| formula | space group | case | theory | remark | result |
|---|---|---|---|---|---|
| ZnCr2O4 | Fd-3m | no spin | revPBE | doubtful: it includes the strain energy of another functional's geometry | total energy with respect to the ferromagnetically initialized calculation 1615 meV per Cr atom |
| Al$_2$Cu | P4/mmm, No. 123 | - | DFT-PBE | - | average DOS within approximately ±0.2 eV of the Fermi level 0.301 states/eV per atom; ⟨v$_F$⟩ 10.63 10⁵ m/s; relative energy E$_{rel}$ (reference: I4/mcm structure) 131.5 meV/atom |
| L10 NiFe | P4/mmm | -1.6% uniaxial strain along [001] | DFT-PBEsol | without LO-TO splitting | highest phonon wavenumber at q = 0 (without LO–TO splitting) 308 cm-1 |
| CdGa$_4$O$_8$Zn | C2/m, No. 12 | (001) in-plane biaxial strain of +0.5% | SevenNet-0 (machine-learned potential) | - | energy difference ΔE with respect to the unstrained lattice 0.513 meV/atom; mean biaxial stress (tension positive) 1.445 GPa |